First-principles data

Crystal, Case, Theory, Remark, Energy change on adsorption of the intact molecule (negative if bound) [eV]
"bare tetragonal W2N(001), of the β-Mo2N type", "MoO2Cl2 adsorbed, 1.46 nm² cell", optB88-vdW//r2SCAN+rVV10, not checked against measurements; its electronic state is in doubt; the slab has a lower form, -6.03